[HSE06 on r²SCAN geometries] amorphous Ga-Zn oxide (Ga:Zn = 1:1), Ga atom (bonded to 4 O; 3.13 Å from the defect) at an O vacancy holding two H (charge +2; as one H on metal and a hydroxyl; the missing O was bonded to 2 Ga and 1 Zn; nearest metals Zn at 1.7 Å, Ga at 1.8 Å, Ga at 3.0 Å, Ga at 3.1 Å and Ga at 3.6 Å) (remark: such values missed their lab check; a learned potential made the glass; includes a lasting rearrangement of the glass): ⁷¹Ga C_Q = -23.7 MHz